Relaxed structures from a DFT study of interstitial Ni at the P core of the Lomer edge dislocation in GaP (F-43m)

They can include metastable forms and reference structures, such as a clean host or a free molecule. Learned potentials proposed many of the starting structures, and made any amorphous part.

The defect in the dipole's cell (Ga280NiP280, charge -2), relaxed in r2SCAN:
561
Lattice="19.1433 -19.3605 -1.9294 19.1434 19.3605 1.9258 0 0 15.4207" pbc="T T T"
P 29.432 -4.668 -0.052
Ga 19.18 -17.303 0.001
P 17.38 -15.864 0.003
P 21.195 -15.92 0.001
Ga 19.667 -11.771 -0.001
Ga 23.505 -11.802 0.002
Ga 15.91 -11.685 -0.002
Ga 12.149 -11.524 -0.004
P 25.499 -10.456 0.004
P 21.601 -10.388 -0.002
P 10.212 -10.267 -0.003
P 14.079 -10.273 -0.002
P 17.821 -10.347 -0.002
Ga 8.3 -6.425 -0.001
Ga 12.122 -6.425 -0.002
Ga 15.874 -6.319 -0.002
Ga 19.599 -6.226 -0.003
Ga 23.479 -6.197 -0.007
Ga 27.477 -6.089 0.001
Ga 31.314 -6.14 0.037
P 10.211 -5.169 -0.001
P 6.466 -5.033 0
P 13.956 -5.033 -0.001
P 17.656 -4.847 -0.003
P 21.47 -4.83 -0.008
P 25.377 -4.768 -0.023
P 33.377 -4.807 0.011
Ga 8.997 -1.196 0
Ga 11.417 -1.197 0.001
Ga 5.333 -0.794 0.002
Ga 15.079 -0.793 0
Ga 1.482 -0.716 0.003
Ga 18.927 -0.713 -0.002
Ga 22.804 -0.666 -0.008
Ga 35.884 -0.672 -0.001
Ga 31.96 -0.64 -0.036
Ga 26.697 -0.549 -0.02
P 18.794 -18.651 1.928
Ga 21.406 -14.553 1.928
Ga 17.595 -14.509 1.928
P 23.413 -13.202 1.929
P 19.552 -13.139 1.927
P 15.835 -13.01 1.925
Ga 10.212 -8.977 1.924
Ga 14.071 -8.98 1.925
Ga 17.828 -9.006 1.926
Ga 21.611 -8.995 1.924
Ga 25.503 -9.017 1.931
P 8.278 -7.715 1.926
P 12.144 -7.715 1.926
P 15.949 -7.635 1.926
P 19.692 -7.597 1.925
P 23.538 -7.611 1.921
P 27.424 -7.562 1.928
Ga 10.209 -3.889 1.927
Ga 6.58 -3.723 1.927
Ga 13.838 -3.724 1.926
Ga 17.464 -3.488 1.924
Ga 21.287 -3.454 1.918
Ga 25.236 -3.373 1.901
Ga 33.484 -3.392 1.92
Ga 29.392 -3.308 1.878
P 8.454 -2.436 1.928
P 11.964 -2.436 1.928
P 4.924 -2.134 1.929
P 15.493 -2.133 1.926
P 19.278 -2.067 1.923
P 23.138 -2.033 1.915
P 31.565 -1.952 1.922
P 35.568 -2.04 1.925
P 27.151 -1.931 1.884
Ga 7.865 1.831 1.931
Ga 12.548 1.831 1.93
Ga 3.895 2.012 1.931
Ga 16.518 2.013 1.928
Ga 20.375 2.061 1.926
Ga 24.142 2.133 1.926
Ga 34.547 2.112 1.922
Ga 31.001 2.533 1.901
Ga 27.701 2.554 1.911
P 10.207 2.984 1.932
P 5.997 3.329 1.931
P 14.416 3.328 1.931
P 18.362 3.441 1.928
P 22.17 3.507 1.927
P 32.942 3.748 1.921
P 25.757 3.76 1.92
P 29.358 4.096 1.917
Ga 8.277 7.422 1.934
Ga 12.145 7.417 1.936
Ga 16.064 7.549 1.935
Ga 19.896 7.59 1.927
Ga 23.652 7.681 1.923
Ga 27.417 7.838 1.921
P 10.213 8.88 1.938
P 14.075 8.889 1.942
P 17.965 8.968 1.931
P 21.742 9.016 1.926
P 25.487 9.088 1.923
Ga 23.694 13.041 1.925
Ga 16.12 13.137 1.939
Ga 19.975 13.131 1.929
P 18.107 14.523 1.929
P 21.913 14.512 1.927
Ga 23.462 -6.207 3.848
P 21.469 -4.83 3.849
P 25.36 -4.771 3.842
Ga 22.831 -0.674 3.844
Ga 26.783 -0.604 3.818
Ga 31.92 -0.609 3.846
P 20.763 0.713 3.85
P 24.646 0.791 3.84
P 28.228 1.277 3.844
P 30.471 1.271 3.844
Ga 25.663 5.08 3.846
Ga 33.04 5.069 3.848
Ga 29.356 5.341 3.845
P 23.724 6.358 3.85
P 27.426 6.557 3.848
P 31.285 6.555 3.849
Ga 19.176 -17.306 3.855
P 17.374 -15.869 3.853
P 21.192 -15.922 3.855
Ga 19.666 -11.773 3.854
Ga 23.502 -11.804 3.857
Ga 15.909 -11.685 3.853
Ga 12.149 -11.524 3.851
P 25.496 -10.457 3.859
P 21.599 -10.389 3.852
P 10.212 -10.267 3.852
P 14.079 -10.273 3.852
P 17.82 -10.347 3.853
Ga 8.298 -6.424 3.854
Ga 12.122 -6.424 3.853
Ga 15.874 -6.318 3.853
Ga 19.597 -6.226 3.851
Ga 27.391 -6.134 3.861
Ga 31.313 -6.139 3.867
P 10.209 -5.169 3.854
P 6.463 -5.033 3.855
P 13.956 -5.033 3.854
P 17.657 -4.847 3.852
P 33.347 -4.783 3.859
P 29.348 -4.667 3.876
Ga 8.997 -1.196 3.855
Ga 11.418 -1.196 3.855
Ga 5.328 -0.795 3.857
Ga 15.086 -0.795 3.854
Ga 1.472 -0.719 3.857
Ga 18.942 -0.717 3.851
Ga 35.871 -0.68 3.853
P 7.43 0.511 3.857
P 12.984 0.511 3.856
P 3.526 0.663 3.858
P 16.888 0.664 3.854
P 34.052 0.781 3.852
Ga 10.207 4.453 3.86
Ga 6.159 4.715 3.859
Ga 14.257 4.713 3.859
Ga 18.154 4.806 3.856
Ga 21.96 4.863 3.85
P 8.251 5.97 3.861
P 12.165 5.967 3.862
P 16.149 6.152 3.861
P 20.004 6.226 3.854
Ga 10.213 10.331 3.869
Ga 14.078 10.318 3.876
Ga 17.961 10.355 3.86
Ga 21.738 10.356 3.853
Ga 25.495 10.382 3.851
P 16.037 11.731 3.866
P 23.617 11.726 3.853
P 12.164 11.764 3.883
P 19.874 11.761 3.856
Ga 18.278 15.902 3.854
Ga 22.098 15.871 3.855
P 20.283 17.291 3.855
P 18.798 -18.649 5.784
Ga 21.405 -14.554 5.783
Ga 17.593 -14.511 5.781
P 23.412 -13.203 5.784
P 19.551 -13.14 5.78
P 15.835 -13.009 5.781
Ga 10.21 -8.977 5.78
Ga 14.07 -8.98 5.78
Ga 17.826 -9.006 5.78
Ga 21.606 -8.999 5.779
Ga 25.494 -9.022 5.788
Ga 29.35 -9.029 5.793
P 8.276 -7.715 5.781
P 12.143 -7.715 5.78
P 15.947 -7.635 5.78
P 19.689 -7.598 5.779
P 23.532 -7.614 5.777
P 27.417 -7.561 5.798
Ga 10.208 -3.889 5.782
Ga 6.578 -3.723 5.782
Ga 13.838 -3.723 5.781
Ga 17.464 -3.488 5.78
Ga 21.287 -3.455 5.778
Ga 25.229 -3.381 5.775
Ga 33.474 -3.387 5.789
Ga 29.349 -3.255 5.814
P 8.452 -2.436 5.782
P 11.963 -2.436 5.783
P 4.921 -2.134 5.784
P 15.493 -2.133 5.782
P 19.279 -2.067 5.78
P 23.14 -2.033 5.776
P 35.56 -2.039 5.785
P 27.144 -1.929 5.767
P 31.553 -1.939 5.791
Ga 7.863 1.829 5.785
Ga 12.549 1.829 5.784
Ga 3.892 2.011 5.785
Ga 16.52 2.011 5.781
Ga 20.379 2.058 5.776
Ga 24.152 2.126 5.76
Ga 34.538 2.109 5.779
Ga 30.998 2.543 5.78
Ga 27.7 2.551 5.779
P 10.206 2.982 5.786
P 5.995 3.328 5.785
P 14.417 3.326 5.785
P 18.365 3.437 5.781
P 22.175 3.503 5.77
P 25.758 3.76 5.772
P 32.941 3.751 5.778
P 29.352 4.099 5.775
Ga 8.272 7.418 5.79
Ga 12.143 7.415 5.792
Ga 16.062 7.548 5.791
Ga 19.895 7.591 5.78
Ga 23.652 7.683 5.776
Ga 27.418 7.839 5.775
P 10.208 8.879 5.795
P 14.07 8.889 5.8
P 17.963 8.967 5.786
P 21.74 9.017 5.78
P 25.487 9.089 5.777
Ga 23.688 13.042 5.78
Ga 16.104 13.144 5.787
Ga 19.965 13.133 5.783
P 18.092 14.526 5.784
P 21.904 14.513 5.782
Ga 19.18 -17.303 7.712
P 17.379 -15.864 7.709
P 21.195 -15.92 7.711
Ga 19.665 -11.774 7.709
Ga 23.502 -11.804 7.712
Ga 15.909 -11.685 7.709
Ga 12.148 -11.525 7.707
P 25.496 -10.457 7.715
P 21.598 -10.39 7.708
P 10.21 -10.268 7.707
P 14.078 -10.274 7.707
P 17.82 -10.347 7.708
Ga 8.297 -6.425 7.709
Ga 12.12 -6.425 7.708
Ga 15.872 -6.319 7.708
Ga 19.594 -6.227 7.707
Ga 23.456 -6.21 7.706
Ga 27.396 -6.114 7.73
Ga 31.302 -6.116 7.737
P 10.209 -5.169 7.709
P 6.462 -5.033 7.709
P 13.955 -5.033 7.709
P 17.654 -4.847 7.708
P 21.464 -4.831 7.707
P 25.348 -4.773 7.708
P 33.352 -4.783 7.719
Ga 8.996 -1.196 7.71
Ga 11.417 -1.197 7.71
Ga 5.329 -0.795 7.712
Ga 15.081 -0.795 7.709
Ga 1.476 -0.718 7.713
Ga 18.932 -0.715 7.706
Ga 22.813 -0.668 7.703
Ga 35.877 -0.677 7.714
Ga 26.717 -0.578 7.688
Ga 31.948 -0.599 7.726
P 7.43 0.511 7.712
P 12.981 0.511 7.711
P 3.528 0.664 7.713
P 16.881 0.665 7.709
P 20.75 0.716 7.704
P 24.611 0.816 7.687
P 34.065 0.791 7.711
P 28.218 1.271 7.706
P 30.466 1.263 7.708
Ga 10.205 4.451 7.714
Ga 6.157 4.713 7.713
Ga 14.255 4.711 7.712
Ga 18.153 4.804 7.708
Ga 21.956 4.867 7.692
Ga 25.661 5.082 7.698
Ga 33.042 5.069 7.708
Ga 29.355 5.345 7.703
P 8.249 5.967 7.716
P 12.163 5.965 7.716
P 16.148 6.149 7.713
P 20.001 6.226 7.703
P 23.722 6.359 7.701
P 27.423 6.559 7.702
P 31.286 6.556 7.704
Ga 14.067 10.334 7.722
Ga 17.956 10.358 7.712
Ga 21.735 10.357 7.707
Ga 25.493 10.381 7.705
P 16.029 11.74 7.715
P 23.615 11.725 7.707
P 12.14 11.797 7.734
P 19.87 11.762 7.71
Ga 18.271 15.902 7.713
Ga 22.094 15.871 7.71
P 20.278 17.291 7.711
P 29.342 -4.628 7.778
P 18.808 -18.647 9.64
Ga 21.407 -14.553 9.639
Ga 17.596 -14.509 9.638
P 23.414 -13.201 9.64
P 19.553 -13.139 9.637
P 15.835 -13.01 9.636
Ga 10.21 -8.978 9.635
Ga 14.07 -8.981 9.635
Ga 17.827 -9.006 9.635
Ga 21.609 -8.998 9.636
Ga 25.503 -9.014 9.642
Ga 29.356 -9.026 9.644
P 8.277 -7.716 9.636
P 12.143 -7.716 9.635
P 15.947 -7.636 9.635
P 19.69 -7.598 9.634
P 23.535 -7.614 9.635
Ga 10.207 -3.89 9.637
Ga 6.58 -3.724 9.637
Ga 13.834 -3.725 9.636
Ga 17.452 -3.489 9.636
Ga 21.26 -3.455 9.636
Ga 25.177 -3.36 9.628
Ga 33.508 -3.383 9.647
P 8.453 -2.436 9.637
P 11.961 -2.436 9.638
P 4.926 -2.133 9.64
P 15.485 -2.132 9.637
P 19.26 -2.064 9.636
P 23.096 -2.026 9.634
P 35.586 -2.037 9.644
P 27.035 -1.89 9.61
P 31.614 -1.938 9.647
Ga 7.864 1.83 9.64
Ga 12.544 1.83 9.639
Ga 3.895 2.012 9.64
Ga 16.511 2.013 9.636
Ga 20.364 2.064 9.629
Ga 34.547 2.114 9.646
Ga 24.113 2.164 9.596
Ga 30.995 2.537 9.645
Ga 27.696 2.559 9.636
P 10.204 2.983 9.641
P 5.997 3.329 9.641
P 14.411 3.328 9.64
P 18.354 3.441 9.636
P 22.148 3.522 9.619
P 32.94 3.748 9.635
P 25.751 3.765 9.624
P 29.354 4.101 9.629
Ga 8.273 7.418 9.643
Ga 12.143 7.415 9.643
Ga 16.062 7.548 9.638
Ga 19.896 7.588 9.633
Ga 23.65 7.681 9.63
Ga 27.416 7.837 9.631
P 10.208 8.879 9.647
P 14.07 8.89 9.641
P 17.963 8.966 9.637
P 21.74 9.016 9.634
P 25.485 9.088 9.632
Ga 23.689 13.041 9.635
Ga 16.105 13.143 9.644
Ga 19.966 13.133 9.638
P 18.093 14.526 9.642
P 21.905 14.512 9.638
P 27.426 -7.557 9.655
Ga 29.361 -3.189 9.793
Ga 26.565 -0.491 11.507
P 24.525 0.867 11.524
Ga 19.182 -17.302 11.567
P 17.383 -15.862 11.567
P 21.197 -15.919 11.567
Ga 19.667 -11.772 11.565
Ga 23.506 -11.8 11.567
Ga 15.911 -11.685 11.563
Ga 12.149 -11.525 11.562
P 25.5 -10.452 11.57
P 21.601 -10.388 11.565
P 10.21 -10.268 11.562
P 14.079 -10.274 11.563
P 17.822 -10.347 11.564
Ga 8.3 -6.426 11.564
Ga 12.121 -6.425 11.563
Ga 15.872 -6.32 11.563
Ga 19.595 -6.227 11.562
Ga 23.473 -6.2 11.561
Ga 31.338 -6.159 11.582
Ga 27.462 -6.095 11.591
P 10.21 -5.17 11.565
P 6.466 -5.033 11.565
P 13.955 -5.033 11.564
P 17.653 -4.847 11.563
P 21.464 -4.831 11.562
P 25.364 -4.764 11.556
P 33.381 -4.797 11.568
Ga 8.996 -1.197 11.565
Ga 11.415 -1.197 11.565
Ga 5.334 -0.794 11.567
Ga 15.072 -0.794 11.565
Ga 1.484 -0.716 11.568
Ga 18.912 -0.712 11.562
Ga 22.768 -0.662 11.556
Ga 35.888 -0.669 11.57
Ga 31.957 -0.64 11.623
P 7.432 0.512 11.568
P 12.976 0.513 11.567
P 3.533 0.665 11.568
P 16.869 0.669 11.564
P 20.723 0.724 11.56
P 34.074 0.795 11.571
P 30.462 1.241 11.559
P 28.202 1.269 11.553
Ga 10.206 4.454 11.569
Ga 6.159 4.715 11.569
Ga 14.254 4.714 11.568
Ga 18.15 4.808 11.564
Ga 21.956 4.865 11.559
Ga 25.656 5.079 11.555
Ga 33.041 5.068 11.563
Ga 29.353 5.344 11.558
P 8.25 5.97 11.571
P 12.164 5.968 11.571
P 16.145 6.154 11.567
P 20.001 6.226 11.562
P 23.72 6.359 11.559
P 27.42 6.556 11.558
P 31.285 6.555 11.56
Ga 14.077 10.323 11.565
Ga 17.961 10.355 11.565
Ga 21.738 10.355 11.562
Ga 25.494 10.38 11.561
P 16.037 11.733 11.567
P 23.617 11.725 11.562
P 12.162 11.773 11.572
P 19.875 11.76 11.565
Ga 18.289 15.903 11.571
Ga 22.102 15.871 11.566
P 20.29 17.292 11.567
P 29.442 -4.701 11.714
Ga 29.137 -2.023 12.248
P 26.892 -1.787 13.433
P 18.806 -18.648 13.495
Ga 21.408 -14.552 13.494
Ga 17.596 -14.509 13.495
P 23.415 -13.2 13.494
P 19.553 -13.139 13.493
P 15.835 -13.009 13.491
Ga 10.211 -8.978 13.49
Ga 14.071 -8.981 13.49
Ga 17.829 -9.006 13.491
Ga 21.614 -8.994 13.491
Ga 25.51 -9.012 13.5
P 8.278 -7.715 13.491
P 12.144 -7.715 13.491
P 15.949 -7.636 13.491
P 19.692 -7.598 13.491
P 23.542 -7.611 13.489
P 27.435 -7.563 13.507
Ga 10.207 -3.89 13.492
Ga 6.583 -3.725 13.493
Ga 13.832 -3.725 13.492
Ni 30.098 -3.664 13.544
Ga 17.445 -3.489 13.491
Ga 21.244 -3.451 13.486
Ga 25.149 -3.357 13.474
Ga 33.554 -3.405 13.503
P 8.454 -2.436 13.493
P 11.96 -2.436 13.493
P 4.932 -2.133 13.495
P 15.48 -2.131 13.492
P 19.248 -2.062 13.489
P 31.624 -2.05 13.524
P 23.072 -2.024 13.481
P 35.611 -2.039 13.494
Ga 7.866 1.831 13.496
Ga 12.544 1.831 13.495
Ga 3.897 2.013 13.496
Ga 16.511 2.014 13.494
Ga 20.364 2.065 13.492
Ga 24.128 2.149 13.491
Ga 34.553 2.117 13.494
Ga 30.992 2.534 13.478
Ga 27.696 2.555 13.475
P 10.206 2.985 13.497
P 5.999 3.33 13.496
P 14.412 3.33 13.496
P 18.354 3.444 13.493
P 22.157 3.514 13.49
P 32.938 3.745 13.489
P 25.753 3.762 13.484
P 29.353 4.099 13.485
Ga 8.276 7.423 13.499
Ga 12.145 7.419 13.498
Ga 16.061 7.551 13.496
Ga 19.896 7.589 13.492
Ga 23.651 7.681 13.488
Ga 27.416 7.837 13.486
P 10.213 8.882 13.501
P 14.072 8.895 13.5
P 17.964 8.967 13.495
P 21.74 9.016 13.49
P 25.486 9.087 13.489
Ga 23.694 13.04 13.49
Ga 16.12 13.14 13.495
Ga 19.976 13.13 13.493
P 18.109 14.523 13.496
P 21.913 14.512 13.493
P 7.433 0.512 15.423
P 12.98 0.513 15.422
P 3.533 0.665 15.424
P 16.878 0.667 15.42
P 20.744 0.719 15.417
P 24.596 0.825 15.422
P 34.073 0.795 15.421
P 30.469 1.239 15.402
P 28.22 1.275 15.405
Ga 10.207 4.455 15.425
Ga 6.16 4.716 15.424
Ga 14.255 4.715 15.424
Ga 18.151 4.808 15.422
Ga 21.958 4.862 15.42
Ga 25.659 5.079 15.413
Ga 33.041 5.068 15.413
Ga 29.353 5.343 15.411
P 8.251 5.971 15.426
P 12.165 5.969 15.427
P 16.147 6.155 15.425
P 20.003 6.225 15.421
P 23.722 6.358 15.416
P 27.422 6.557 15.415
P 31.285 6.555 15.415
Ga 10.223 10.336 15.431
Ga 14.079 10.323 15.436
Ga 17.961 10.358 15.423
Ga 21.739 10.355 15.419
Ga 25.495 10.38 15.416
P 16.039 11.735 15.426
P 23.618 11.725 15.418
P 12.173 11.769 15.449
P 19.877 11.761 15.421
Ga 18.307 15.902 15.423
Ga 22.111 15.871 15.421
P 20.302 17.293 15.422
